Q: What does DFT-PBEsol give for the interstitial N atom diffusing along the (111) twin boundary of MnP-prototype NiSi (remark: not checked against measurements)?
A: The migration barrier along [1-10] is 1.61 eV, the in-plane hopping barrier perpendicular to [1-10] is 1.61 eV, the lowest-direction migration energy relative to bulk is 0.88 eV and the migration barrier in the easiest direction minus the bulk's, plus the segregation energy is -0.32 eV.

Q: What does RPBE on r2SCAN geometries give for K migration by the vacancy mechanism in Pd2Si (space group P-62m) (on Pd's site, paired with a vacancy of Pd, rich limits set by the pure elements or spontaneous vacancies, ignoring other compounds) (remark: the same calculation in r2SCAN missed its lab check; diffusion in real samples may be far faster)?
A: The diffusion activation energy at the equilibrium vacancy concentration under Pd-rich conditions is 2.13 eV and the diffusion activation energy at the equilibrium vacancy concentration under Si-rich conditions is 1.13 eV.

Task: estimate the DD-RSH-CAM result for substitutional C on the La site in rhombohedral LaAlO3 (space group R-3c, rhombohedral).
Answer: shortest C–O bond length, q = +1 1.26 Å, off-center distance of the C dopant, charge state +1 1.63 Å, shortest C–O bond length, q = -1 1.33 Å, off-center distance of the C dopant, charge state -1 1.12 Å, shortest C–O bond length, q = -2 1.50 Å and off-center distance of the C dopant, charge state -2 1.17 Å

Task: estimate the DFT-r2SCAN result for an O atom (bonded to 1 Ga and 2 Zn; 2.93 Å from the defect) at an O vacancy with one H 3.9 Å away (charge -1; as H on metal; the missing O was bonded to 4 Zn; the metals nearest to the vacant site are Zn at 1.6 Å, Zn at 1.8 Å, Zn at 1.9 Å, Zn at 2.1 Å and Zn at 2.9 Å) in amorphous Ga-Zn oxide (Ga:Zn = 1:2) (remark: not checked against measurements; a learned potential made the glass; it may ionize in a larger cell; metals trap two of the electrons, and in HSE06 such forms are almost never as stable as charge +1; without the cell's charged background, about 0.2 eV higher per unit of positive charge; with the core hole its sign may differ).
Answer: initial-state O 1s core-level binding energy shift relative to the O average in the defect-free film -0.64 eV and initial-state oxygen 1s core-electron binding energy minus that of the same atom without the defect -0.23 eV